First-principles data

Sn2Si5C (I-4) by PBEsol (remark: doubtful: the gap is so narrow that the bands may be inverted) → electron effective mass 0.24 m_e
Sc5Ga2N7 (C2/m) by TASK → electron effective mass 0.42 m_e
trigonal RaPbTeO₆ (No. 149) by r2SCAN+rVV10 → electron effective mass 0.41 m_e
KAsSeO6 (P312) by PBEsol → electron effective mass 0.62 m_e
rhombohedral Cd₄ZnS₅ (No. 160) by LDA → electron effective mass 0.12 m_e
hexagonal germanium(II) iodide (No. 186), ultrathin sheet, number of layers: 1 by rVV10 → electron effective mass 0.23 m_e
orthorhombic Cs₄Pb₂Cl₄IBr₃ (No. 38) by PBEsol → electron effective mass 0.31 m_e
MgI2 (P3m1), sheet, 2 layers by r2SCAN+D3(BJ) → electron effective mass 0.40 m_e
orthorhombic RbMgAuTe₂ (No. 67) by BLYP+D3(BJ) → electron effective mass 0.33 m_e
orthorhombic antimony oxysulfide (No. 36) by HSE06 → electron effective mass 0.29 m_e
cubic Cs₂LiFeCl₆ (No. 225) by PBEsol (remark: not the ground state; doubtful) → electron effective mass 2.66 m_e
diindium pentatelluride(II), ultrathin sheet, 2 ML by r2SCAN+D3(BJ) (remark: doubtful: the cells may differ in a second way, such as a distortion that only some of them made, so their differences needn't come from the stated change) → electron effective mass 0.31 m_e
trigonal Al₂SiGeO₆ (No. 157) by PBEsol → electron effective mass 0.45 m_e
tetragonal Cs₂MnF₂Cl₄ (No. 139) by PBEsol → electron effective mass 1.22 m_e
monoclinic Ag₂Au₂As₃PO₈ (No. 6) by r2SCAN+D3(BJ) → electron effective mass 0.68 m_e
monoclinic TiSn₃S₈ (No. 10), ultrathin sheet, number of layers: 1 by rev-vdW-DF2 → electron effective mass 0.42 m_e
trigonal In₂SnSiO₆ (No. 157) by HLE16 → electron effective mass 0.29 m_e
orthorhombic Sr₂AcYO₄I₂ (No. 38) by TASK (remark: doubtful) → electron effective mass 0.98 m_e
monoclinic Cu₄C₄N₄TeSeS₂ (No. 8) by HSE06 → electron effective mass 0.52 m_e
monoclinic BaCuSbTe₃ (No. 11) by WC → electron effective mass 0.19 m_e
monoclinic MgCu₂In₂S₅ (No. 8) by HLE16 → electron effective mass 0.30 m_e
monoclinic ZrSn₂S₅Se (No. 8), ultrathin sheet, 2 ML by r2SCAN → electron effective mass 1.02 m_e
alpha-cristobalite germanium(IV) oxide by r2SCAN → electron effective mass 0.45 m_e
orthorhombic Rb₂Na₄AsP (No. 25) by HSE12s → electron effective mass 0.13 m_e
monoclinic Na₂Li₂HfO₄ (No. 12) by PBEsol → electron effective mass 0.55 m_e
tetragonal LaBiO₂Te (No. 107) by PBEsol → electron effective mass 0.17 m_e
monoclinic Mg₄TeSeCl₄ (No. 12) by rev-vdW-DF2 → electron effective mass 0.44 m_e
orthorhombic Cs₂RuF₂I₂Br₂ (No. 69) by r2SCAN (remark: doubtful) → electron effective mass 5.87 m_e
K2PbSSe (P21/m) by optB88-vdW → electron effective mass 0.47 m_e
Sb6STe8 (Cm) by r2SCAN+D3(BJ) → electron effective mass 0.31 m_e
Al4AsSb3 (P3m1) by PBEsol (remark: doubtful: the gap is so narrow that the bands may be inverted) → electron effective mass 0.11 m_e
monoclinic Pb₂CdSSe₂ (No. 5) by PBEsol (remark: doubtful: it relaxed to a cell whose proportions differ from the given one's by over 8%) → electron effective mass 0.17 m_e